Computed values

PBEsol ΔSCF on r²SCAN+rVV10 geometries gives a C atom (in C2H6Al; bonded to 3 H and Al, and to Ru of the surface) of reacted AlHMe2 (split into C2H6Al (on Ru) and H (on Ru)) on clean RuAl(110) slab (coverage 1.00 × 10¹⁴ cm⁻²) (remark: not checked against measurements; other products may be lower) a core-level C 1s binding-energy shift (relative to C bonded to 3 H and Al in gaseous AlHMe2, after adding the adsorbate-free surface's work function) of -1.31 eV.

r2SCAN gives the hcp Ru(10-10) / 6.9 F atoms per nm² / hcp Ru(10-10) junction (listed from the bottom up, close-packed rows parallel) (remark: an idealized interface; a lower structure may exist) a mean net atomic charge of interlayer F (Bader analysis) of -0.67 e and a minimum F-Ru distance of 2.06 Å.